Q: What does r2SCAN+rVV10 give for 6L WSe2 with layer sequence AbA–BcB–CaC–BcB–CaC–BcB (bottom to top) (anion positions in capital letters, lowest atomic plane first) (remark: not checked against measurements)?
A: The electrostatic potential offset of layer 2 relative to layer 1 (averaged over each layer's atoms, layers labelled from the bottom) is -40.1 mV, the sheet density of electrons donated by layer 1 to layer 2 above is 1.34 ×10¹² cm⁻², the electrostatic potential offset of layer 3 relative to layer 2 (averaged over each layer's atoms, layers labelled from the bottom) is -47.5 mV, the sheet density of electrons donated by layer 2 to layer 3 above is 1.47 ×10¹² cm⁻², the electrostatic potential offset of layer 4 relative to layer 3 (averaged over each layer's atoms, layers labelled from the bottom) is 46.8 mV and the sheet density of electrons donated by layer 3 to layer 4 above is -1.50 ×10¹² cm⁻².

Q: What does HSE06 on r2SCAN+rVV10 geometries give for a WS2 6-layer with stacking sequence AbA/BcB/AbA/CaC/BcB/CaC (anion positions in capital letters, lowest atomic plane first) (remark: not checked against measurements)?
A: The electrostatic potential offset of layer 2 relative to layer 1 (averaged over each layer's atoms, layers labelled from the bottom) is -41.1 mV, the electrostatic potential offset of layer 3 relative to layer 2 (averaged over each layer's atoms, layers labelled from the bottom) is 49.3 mV, the electrostatic potential offset of layer 4 relative to layer 3 (averaged over each layer's atoms, layers labelled from the bottom) is 49.6 mV, the electrostatic potential offset of layer 5 relative to layer 4 (averaged over each layer's atoms, layers labelled from the bottom) is 48.9 mV and the electrostatic potential offset of layer 6 relative to layer 5 (averaged over each layer's atoms, layers labelled from the bottom) is -54.0 mV.

Task: estimate the rev-vdW-DF2 result for 4-layer GaSe with AbbA CaaC AccA CbbC stacking (anion positions in capital letters, lowest atomic plane first) (remark: not checked against measurements).
Answer: electrostatic potential offset of layer 2 relative to layer 1 (averaged over each layer's atoms, layers labelled from the bottom) 37.9 mV, electrostatic potential offset of layer 3 relative to layer 2 (averaged over each layer's atoms, layers labelled from the bottom) 0.0 mV and electrostatic potential offset of layer 4 relative to layer 3 (averaged over each layer's atoms, layers labelled from the bottom) -37.9 mV

Task: estimate the rev-vdW-DF2 with spin-orbit coupling result for a 5-layer stack of MoSe2 in AbA BcB CaC BcB CaC stacking (sites lettered from the bottom, anions in capitals) (remark: not checked against measurements).
Answer: electrostatic potential offset of layer 2 relative to layer 1 (averaged over each layer's atoms, layers labelled from the bottom) -43.6 mV, electrostatic potential offset of layer 3 relative to layer 2 (averaged over each layer's atoms, layers labelled from the bottom) -52.0 mV, electrostatic potential offset of layer 4 relative to layer 3 (averaged over each layer's atoms, layers labelled from the bottom) 49.7 mV and electrostatic potential offset of layer 5 relative to layer 4 (averaged over each layer's atoms, layers labelled from the bottom) -61.0 mV

Task: estimate the rev-vdW-DF2 result for a 4-layer stack of MoSi2N4 in AbBcBbA BcCaCcB CaAbAaC BcCaCcB stacking (anion positions in capital letters, lowest atomic plane first) (remark: not checked against measurements).
Answer: electrostatic potential offset of layer 2 relative to layer 1 (averaged over each layer's atoms, layers labelled from the bottom) 137.0 mV, electrostatic potential offset of layer 3 relative to layer 2 (averaged over each layer's atoms, layers labelled from the bottom) 134.0 mV and electrostatic potential offset of layer 4 relative to layer 3 (averaged over each layer's atoms, layers labelled from the bottom) -133.8 mV

Q: What does LDA give for a 5-layer stack of InSe in AbbA CaaC BccB CaaC AbbA stacking (sites lettered from the bottom, anions in capitals) (remark: not checked against measurements)?
A: The electrostatic potential offset of layer 2 relative to layer 1 (averaged over each layer's atoms, layers labelled from the bottom) is 35.2 mV, the electrostatic potential offset of layer 3 relative to layer 2 (averaged over each layer's atoms, layers labelled from the bottom) is 18.5 mV, the electrostatic potential offset of layer 4 relative to layer 3 (averaged over each layer's atoms, layers labelled from the bottom) is -18.5 mV and the electrostatic potential offset of layer 5 relative to layer 4 (averaged over each layer's atoms, layers labelled from the bottom) is -35.2 mV.

Q: What does optB86b-vdW give for a 6-layer stack of BN in Ab Ca Ab Ca Ab Bc stacking (sites lettered from the bottom, anions in capitals) (remark: not checked against measurements)?
A: The electrostatic potential offset of layer 2 relative to layer 1 (averaged over each layer's atoms, layers labelled from the bottom) is -112.4 mV, the electrostatic potential offset of layer 3 relative to layer 2 (averaged over each layer's atoms, layers labelled from the bottom) is 135.5 mV, the electrostatic potential offset of layer 4 relative to layer 3 (averaged over each layer's atoms, layers labelled from the bottom) is -134.7 mV, the electrostatic potential offset of layer 5 relative to layer 4 (averaged over each layer's atoms, layers labelled from the bottom) is 139.4 mV and the electrostatic potential offset of layer 6 relative to layer 5 (averaged over each layer's atoms, layers labelled from the bottom) is 117.9 mV.